DFT results

[r2SCAN] MgNiAu₆ in #123: ρλ along the worst axis = 12.8 ×10⁻¹⁶ Ω m², current spin polarization = 21 %
[r2SCAN+rVV10] C₈H₁₂Br₂O in #2: 2p orbital population per C atom (occupied states) = 2.9, carbon 2p band centre (filled states only, valence band top at zero) = -4.49 eV, 1s orbital population per H atom (occupied states) = 0.7, hydrogen 1s band centre (filled states only, valence band top at zero) = -4.77 eV, 2p orbital population per O atom (occupied states) = 4.4, oxygen 2p band centre (filled states only, valence band top at zero) = -3.16 eV
[r2SCAN] BeMnSe₂ in #122: largest sphere-integrated spin magnetisation = 4.24 μB, average spin splitting within 1 eV below the valence band maximum = 0.026 eV, mean spin splitting ⟨ΔEs⟩ of the empty bands (lowest 1 eV) = 0.014 eV, energy of the lowest competing magnetic order relative to the lowest altermagnetic order = 21 meV per magnetic atom
[r2SCAN+rVV10] CsLuTe2 in P63/mmc: average electron effective mass = 0.44 m_0
[HSE06] AmCl₄ in #2: computed smallest direct band-gap energy Eg,dir = 2.75 eV
[r2SCAN+rVV10] BaSrVS₄ in #11: E_VBM − E_VBM(opposite spin) = 1.54 eV, opposite-spin conduction band edge above the CBM = 0.63 eV
[r2SCAN+U] Mn₂ZrGe₄O₁₂ in #125: zz component of the Mn electric-field-gradient tensor in its principal axis system = 7.52 ×10²¹ V/m², Mn quadrupolar asymmetry parameter ηQ = 0.41, magnitude of e²qQ/h at the Mn site = 60.0 MHz, highest nuclear quadrupole resonance frequency of manganese = 17.4 MHz, zz component of the Zr electric-field-gradient tensor in its principal axis system = 6.90 ×10²¹ V/m², Zr quadrupolar asymmetry parameter ηQ = 0.00
[r2SCAN] Pt₅CuAg₂ in #139: density of states at the Fermi level = 0.79 per eV per atom
[r2SCAN+U] lithium manganese orthosilicate (Li₂MnSiO₄) in #31: mean atoms-in-molecules (AIM) charge on Li = 0.89 e, mean atoms-in-molecules (AIM) charge on Mn = 1.49 e, mean atoms-in-molecules (AIM) charge on Si = 3.30 e, mean atoms-in-molecules (AIM) charge on O = -1.64 e
[r2SCAN] Y₂Pd₂Ga in #71: heat of formation = -0.90 eV atom⁻¹
[r2SCAN] YZr₂Cu in #99: zz component of the Y electric-field-gradient tensor in its principal axis system = -7.44 ×10²¹ V/m², Y quadrupolar asymmetry parameter ηQ = 0.00, zz component of the Cu electric-field-gradient tensor in its principal axis system = -2.20 ×10²¹ V/m², Cu quadrupolar asymmetry parameter ηQ = 0.00, magnitude of e²qQ/h at the Cu site = 11.7 MHz, highest nuclear quadrupole resonance frequency of copper = 5.85 MHz
[r2SCAN] Ta₄Nb₃W₂ in #12: ε″ (interband, 0.5 eV) = 69, ε″ (interband, 0.75 eV) = 26, ε″ (interband, 1 eV) = 13, ε″ (interband, 1.25 eV) = 11, ε″ (interband, 1.5 eV) = 12, ε″ (interband, 2 eV) = 17